Calculated properties

[r²SCAN] Sc4RhIn12 (space group Im-3m, #229): shortest Rh–In distance = 2.58 Å, nearest-neighbour spacing d(In–In) = 3.04 Å, shortest Sc–In distance = 3.24 Å
[r²SCAN] Ni2Rh3Ir (space group P4/mmm, #123): shortest Ni–Rh distance = 2.58 Å, nearest-neighbour spacing d(Ir–Ir) = 2.67 Å
[r²SCAN] Mg2PdAu5 (space group Pbam, #55): shortest Mg–Au distance = 2.81 Å, shortest Mg–Pd distance = 2.84 Å, shortest Pd–Au distance = 2.86 Å, nearest-neighbour spacing d(Au–Au) = 2.87 Å
[r²SCAN] CaEuP2O7 (space group P-1): shortest P–O distance = 1.50 Å, shortest Ca–O distance = 2.29 Å, shortest Eu–O distance = 2.50 Å
[r²SCAN] Ba4Pd3Zn (space group Pmm2, #25): shortest Pd–Zn distance = 2.63 Å, nearest-neighbour spacing d(Pd–Pd) = 2.92 Å, shortest Ba–Pd distance = 3.24 Å, shortest Ba–Zn distance = 3.33 Å
[r²SCAN] PuRh3 (space group Pm-3m): shortest Pu–Rh distance = 2.84 Å
[r²SCAN] HgRh2S4 (space group Fd-3m, #227): shortest Rh–S distance = 2.38 Å, shortest Hg–S distance = 2.54 Å
[r²SCAN] Rh2GeSi (space group P2_1/m, #11): shortest Rh–Si distance = 2.41 Å, shortest Rh–Ge distance = 2.48 Å